First-principles data

transition-state theory on rev-vdW-DF2//r2SCAN+rVV10 run on a-SiO₂ (1.4 free OH nm⁻²), etch step (*O)2SiF2 + Cl2(g) → (*O)SiClF2 + *OCl (Cl2 breaking the Si-O back bond; once the site has reacted with 1 HF), cleavage of the 1.61 Å bond of the Si initially coordinated by F at 1.58 and 1.58 Å and O at 1.59 and 1.61 Å, cell area 1.45 nm² (remark: r2SCAN+rVV10 missed its lab check on barriers; a lower path may exist; one patch of a glass that a learned potential made; one site of one small amorphous model; other bonds change too; the surface is metastable, as it has a lower form) finished: base-10 logarithm of the reaction rate in s⁻¹ per unoccupied site, starting from the gaseous reactant at 1 Torr and 25 °C = -35.3, base-10 logarithm of the reaction rate in s⁻¹ per unoccupied site, starting from the gaseous reactant at 1 Torr and 250 °C = -19.3, base-10 logarithm of the reaction rate in s⁻¹ per unoccupied site, starting from the gaseous reactant at 1 Torr and 600 °C = -10.6, log10(k/s⁻¹) for barrier crossing from the adsorbed state at 25 °C = -30.8, log10(k/s⁻¹) for barrier crossing from the adsorbed state at 250 °C = -12.6, log10(k/s⁻¹) for barrier crossing from the adsorbed state at 600 °C = -2.8